Task: estimate the r2SCAN meta-GGA result for Mg2SbCl [P3m1] (remark: doubtful: it includes the strain energy of another functional's geometry).
Answer: formation energy -0.97 eV per atom